Simulation summary

InGaZnO4 in the amorphous state, In atom (neighbours O at 2.09, 2.15, 2.17, 2.17 and 2.20 Å; nearest metal Ga at 2.93 Å; 2.76 Å from the defect) at an O vacancy with one H 2.5 Å away (charge 0; as H on metal; the missing O was bonded to 2 In and 2 Zn; the metals nearest to the vacant site are In at 2.3 Å, Zn at 2.4 Å, Zn at 2.4 Å, In at 2.8 Å and Zn at 2.9 Å) by HSE06 on r2SCAN geometries (remark: a learned potential made the glass; it may ionize in a larger cell; this form is never the stable one in HSE06) -> s-orbital spin population in the atom's PAW sphere 0.008 electrons, on-site p spin magnetisation within the PAW radius 0.002 electrons, spin-up minus spin-down d occupation in the atom's PAW sphere 0.000 electrons
amorphous InGaZnO_x (In/Ga/Zn molar ratio 1/4/1), O atom (neighbours Ga at 1.89 Å (which has 4 O), Ga at 2.00 Å (5 O), Ga at 2.01 Å (4 O), In at 2.43 Å (6 O); 2.69 Å from the defect) at an O vacancy holding one H (charge 0; as H on metal; the missing O was bonded to 2 Ga; nearest metals Ga at 1.7 Å, Ga at 2.1 Å, Ga at 2.7 Å, Zn at 2.8 Å and Zn at 3.1 Å) by r2SCAN (remark: a learned potential made the glass; it may ionize in a larger cell; this form is never the stable one in HSE06) -> s-orbital spin population in the atom's PAW sphere 0.009 electrons, on-site p spin magnetisation within the PAW radius 0.036 electrons